DFT-PBEsol run on TiGeO4 (I41/a) finished: median energy of the optical transitions = 5.912 eV
GW (G0W0@r2SCAN) run on GeSe₂ (germanium(IV) selenide) (I-42d, tetragonal) finished: median energy of the optical transitions = 6.033 eV
DFT (r2SCAN) run on AgCuCdSnSe2S2 (C2), 1 + 1 superlattice finished: median energy of the optical transitions = 3.239 eV
DFT-PBEsol run on Cd3S2Se (Cc) finished: median energy of the optical transitions = 5.088 eV
DFT-PBEsol run on tetragonal PbTiO3 (P4mm) (remark: doubtful: it relaxed to a cell whose proportions differ from the given one's by over 8%) finished: median energy of the optical transitions = 5.754 eV
HSEsol run on YS₂ (yttrium disulfide) (Immm, orthorhombic) finished: median energy of the optical transitions = 6.427 eV
HSE06+BSE run on TlAgSe (P4/nmm, tetragonal) finished: median energy of the optical transitions = 3.002 eV
DFT (LDA) run on ordered Ba₀.₅Ca₀.₅Mg₂Sb₂ (Cmmm, orthorhombic), 1 + 1 superlattice finished: median energy of the optical transitions = 2.635 eV
hybrid DFT (HSE06) run on HfGeO₄ (hafnium germanate) (I4₁/a, tetragonal) finished: median energy of the optical transitions = 11.57 eV
WC run on CaBiSbO₄ (Cm, monoclinic), 1 + 1 superlattice finished: median energy of the optical transitions = 6.100 eV
PBE0 run on AlGaTe₃ (Pmm2, orthorhombic), 2 + 2 superlattice finished: median energy of the optical transitions = 6.009 eV
hybrid DFT (HSE06) run on Pb₃SnSe₂Te₂ (Cm, monoclinic) finished: median energy of the optical transitions = 2.555 eV
r2SCANh run on ordered CuAl₀.₅Ga₀.₅S₂ (P222₁, orthorhombic), 2 + 2 superlattice finished: median energy of the optical transitions = 7.068 eV
B1WC run on ScN (scandium(III) nitride) (P4₂/mnm, tetragonal) finished: median energy of the optical transitions = 7.033 eV
DD-r2SCANH run on cubic strontium titanium trioxide (Pm-3m, cubic) finished: median energy of the optical transitions = 8.228 eV
HSEsol run on GeS₂ (germanium disulphide) (P4₂/nmc, tetragonal) finished: median energy of the optical transitions = 7.026 eV
DFT (r2SCAN) run on Pb₃SnSeSTe₂ (Cm, monoclinic), 1 + 1 superlattice finished: median energy of the optical transitions = 2.541 eV
DFT (r2SCAN) run on MgCdC₃ (P2/m, monoclinic), 1 + 1 superlattice finished: median energy of the optical transitions = 4.019 eV
DFT-PBEsol run on chalcopyrite copper aluminium disulphide finished: median energy of the optical transitions = 5.930 eV
GW (G0W0@HSE06) run on PbS₂ (lead disulfide) (Pnnm, orthorhombic) finished: median energy of the optical transitions = 5.008 eV
mTASK run on RbCN (R3m, rhombohedral) finished: median energy of the optical transitions = 14.25 eV
MS2 run on Ba₂CPNBr₂ (Cm, monoclinic) finished: median energy of the optical transitions = 7.142 eV
LAK run on Rb₂Sn₂AsBi (P3m1, trigonal) finished: median energy of the optical transitions = 2.644 eV
hybrid DFT (HSE06) run on SrCdBiH (P4/nmm, tetragonal) finished: median energy of the optical transitions = 3.483 eV